hexagonal SnIr2Sb (P-6m2, No. 187), (20-21) surface by r²SCAN+rVV10 => γ_surf 1.7 J m-2
La2HgSb4 (P-4m2), (112) surface by r²SCAN+rVV10 => γ_surf 0.8 J m-2
tetradymite Bi14Te13S8, (0001) surface by r²SCAN+rVV10 => γ_surf 0.1 J m-2
cubic SnPtZr6 (Pm-3, No. 200), (110) surface by r2SCAN meta-GGA => γ_surf 1.8 J m-2
InBi2Te (P4/mmm), (110) surface by r²SCAN+rVV10 => γ_surf 0.4 J m-2
rhombohedral InRu4Zr3 (R-3m, No. 166), (11-26) surface by r2SCAN meta-GGA => γ_surf 2.4 J m-2
Ta3Al2N (P4132), (211) surface by r²SCAN+rVV10 => γ_surf 2.7 J m-2
hexagonal Ni12Y2As7 (P-6, No. 174), (21-31) surface, no spin by r2SCAN meta-GGA => γ_surf 1.2 J m-2